Calculated properties

| Crystal | Symmetry | Case | Functional | Remark | Result |
|---|---|---|---|---|---|
| Cr3Si | Pm-3n | Na substituting for Si, 1 in 8 | LDA | - | mean density of states in a window of roughly ±0.4 eV centred on EF 0.696 states/eV per atom |
| Ta₃Mn₃Co₃AlGa₂ | Imm2 | - | r2SCAN+rVV10 | - | cell volume per atom 12.7 Å^3/atom |
| C14 Laves phase Na2Ba | P63/mmc | W substituting for Na (site 1 of 2), 1 in 24 | r2SCAN | doubtful | c lattice constant 11.98 Å |
| Pu₂Ni₂In intermetallic | P4/mbm | (100) facet, 10.6 Å thick film | PBEsol | not the ground state; doubtful | surface energy 1.47 J/m² |
| Ba₂Ca₂SbBiS | I4mm | - | SevenNet-0 (machine-learned potential) | - | cell volume per atom 36.4 Å^3/atom |
| NbAu4 | - | (0001) film, about 12 Å thick ({111} on the underlying cubic axes), with Ni for the outermost Au | PBEsol+SOC | - | mean density of states in a window of roughly ±0.2 eV centred on EF 1.717 states/eV per atom; maximum spin magnetic moment on a single atom 0.590 μB; largest absolute orbital contribution to an atom's magnetic moment 0.084 μB |
| MnP-type PdSi | Pnma | - | r2SCAN | - | mean density of states in a window of roughly ±0.4 eV centred on EF 0.264 states/eV per atom |
| Ba₂CaAu intermetallic | P4/mmm | - | r2SCAN | - | mean density of states in a window of roughly ±0.4 eV centred on EF 0.982 states/eV per atom |
| Cd4SSe3 | Amm2 | neutral Se-on-S antisite, 32-atom cell, from the pure elements | LDA | doubtful: it includes the strain energy of another functional's geometry | formation enthalpy 0.14 eV |
| Ni₂Cu₇ intermetallic | P3̄1m | neutral Cu vacancy (V_{Cu}) (next to 10 Cu and 2 Ni), supercell of 27 atoms | r2SCAN | - | mean density of states in a window of roughly ±0.4 eV centred on EF 0.575 states/eV per atom |
| Ga₂AlBN₄ | P4̄2m | Ge dopant on a B site (Ge_{B}), 1-in-4 replacement | HSE06 | doubtful: the cell isn't fully relaxed | energy of substitution 2.97 eV |
| LaU₃As₄ (lanthanum uranium arsenide) | Pm3̄m | - | PBEsol | - | cell volume per atom 24.3 Å^3/atom |